DFT (r2SCAN) gives FeGeOTe in P2_12_12_1 an E_f of -0.53 eV atom⁻¹.
DFT (r2SCAN) gives TiV3Zn2C2 in P3m1 an E_f of -0.47 eV atom⁻¹.
DFT (r2SCAN) predicts that CrPS in P2_13 has an E_f of -0.66 eV atom⁻¹.
r2SCAN+U+rVV10 gives CsMoBr6 in C2/c an E_f of -0.92 eV atom⁻¹.
r2SCAN+rVV10 predicts that Ra2NBr in R-3m has an E_f of -1.30 eV atom⁻¹.
DFT (r2SCAN) predicts that RbPuIrO6 in C2/m has an E_f of -1.85 eV atom⁻¹.
r2SCAN+rVV10 gives NaNpCl4 in Imma an E_f of -2.28 eV atom⁻¹.
DFT (r2SCAN) predicts that Li7IrO6 in R3 has an E_f of -1.76 eV atom⁻¹.